First-principles data

| Crystal | Space group | Case | observed | Method | Remark | Result |
|---|---|---|---|---|---|---|
| MnPdGe | - | (10-10) film, about 10 Å thick, with Hf for the outermost Pd | - | r2SCAN | - | net magnetization 1.14 μB per atom |
| (010) MgLa$_{2}$TiO$_{6}$ surface | No. 14 | d$_{slab}$ = 8.5 Å | - | LDA | doubtful: it includes the strain energy of another functional's geometry | E$_{surf}$ 1.41 J/m2 |
| HfPb2Si3N8 | Pm | - | - | PBE | - | volume 13.8 Å³ per atom |
| cubic STO | - | La$_\text{Sr}$ center, 1 in every 8 substituted | - | r2SCAN | doubtful: the cell's symmetry or starting geometry may have kept it from a lower structure | ΔE$_{sub}$ -1.11 eV |
| ScB$_{7}$N$_{8}$ | No. 8 | V$_\text{N}^{0}$ center (site 5 of 8), supercell size: 48 atoms | - | PBE | doubtful | total magnetic moment per cell 0.333 μ_B; maximum local spin moment 0.130 μ_B |
| MgSiAs2 | P3m1 | - | - | PBEsol | - | θ$_{D}$^el 206.4 K |
| In2SeS | P3m1 | sheet, 3 layers | - | LDA | - | direction-averaged hole mass m$_{h}$ (harmonic mean) 1.713 mₑ |
| ordered Zr$_{0.5}$Ti$_{0.5}$Se$_{2}$ | No. 10 | - | - | PBE+D3(BJ) | - | DOS within ~0.2 eV of E$_{F}$ 0.212 states/eV per atom |
| Ni$_{2}$AlSb | No. 31 | - | - | optB88-vdW | doubtful: it relaxed to a cell whose proportions differ from the given one's by over 8% | volume 15.5 Å³ per atom |
| TaTiS$_{2}$Se$_{2}$ | No. 12 | - | - | PET-OMat-S (machine-learned potential) | doubtful: it includes the strain energy of another functional's geometry | ΔH$_{f}$ -1.06 eV/atom |
| CaCd2Zn5O8 | P3m1 | In substituting for Cd (site 1 of 2), 25% In | - | PBEsol | - | cell length a 3.365 angstrom; length of lattice vector c 21.96 angstrom; average distance from the dopant site to its 4 nearest neighbors 2.151 angstrom; volumetric strain based on volume per atom 0.390 % |
| Pb2GeS4 | P21/c | - | band gap = 2.29 eV (α, monoclinic) | HSE06@PBE | - | calculated widest gap in the density of states around E$_{F}$ 2.630 eV; calculated occupied-unoccupied gap 2.630 eV |
| MgCdSn$_{2}$O$_{6}$ | No. 146 | V$_\text{Mg}^{0}$ center, vs. pure elements, 40 atoms/cell | - | SevenNet-l3i5 (machine-learned potential) | - | defect formation energy 7.75 eV |
| (100) Cs$_{5}$Sr$_{2}$BiSb$_{2}$ surface | No. 107 | d$_{slab}$ = 9.0 Å | - | PBEsol | doubtful: the cell's symmetry or starting geometry may have kept it from a lower structure | work function φ 1.98 eV |
| FeNiAs4 | R-3m | Ru substituting for Fe, 1 in 4 | - | LDA | doubtful: it includes the strain energy of another functional's geometry | ΔE$_{sub}$ 0.08 eV |
| In$_{2}$Ga$_{4}$AsSb$_{5}$ | No. 6 | - | - | PET-MAD-S 1.6 (machine-learned potential) | - | Voigt–Reuss–Hill shear modulus 25.90 GPa; VRH Young's modulus 65.71 GPa; Poisson's ratio ν$_{H}$ in the Hill approximation 0.269; empirical-model Hv 3.911 GPa |
| Hg2PI | R3m | - | - | vdW-DF-cx | - | Voigt–Reuss–Hill shear modulus 6.59 GPa; VRH Young's modulus 18.57 GPa; elastic stiffness c33 48.05 GPa; elastic stiffness c44 1.37 GPa |
| ordered Ge$_{0.375}$Si$_{0.625}$ | No. 156 | Ge$_\text{i}^{0}$ center, supercell size: 32 atoms | - | PBEsol | - | largest atomic shift in the host crystal 2.526 angstrom |
| (110) zinc-blende aluminum phosphide surface | - | d$_{slab}$ = 15.6 Å | - | PBE | - | E$_{vac}$ − E$_{VBM}$ 5.72 eV |
| CoNiSi4 | P4/mmm | - | - | MACE-MPA-0 (machine-learned potential) | - | volume 13.1 Å³ per atom |
| CoCuAl$_{3}$ | No. 156 | - | - | EAM (force field) | - | lowest zone-center optical phonon frequency (negative if imaginary) 105.7 cm⁻¹ |
| Zn4Se3S | Cm | - | - | PBEsol | - | volume 21.6 Å³ per atom |
| CoNiCu | No. 44 | - | - | EAM (force field) | - | lowest zone-center optical phonon frequency (negative if imaginary) 161.5 cm⁻¹ |
| NiAs-type SnCu | P63/mmc | neutral H interstitial, 32-atom cell | - | r2SCAN | - | DOS within ~0.4 eV of E$_{F}$ 0.291 states/eV per atom |